First-principles data

| Formula | Space group | Case | Theory | Result |
|---|---|---|---|---|
| monoclinic C$_{2}$H$_{4}$O$_{2}$SSe | #7 | at 6 GPa | rev-vdW-DF2 | directionally averaged hole effective mass (harmonic mean) 1.136 m₀ |
| trigonal Nb$_{3}$SnS$_{5}$Se$_{3}$ | #156 | at 2 GPa | r²SCAN | calculated energy band gap 0.00 eV |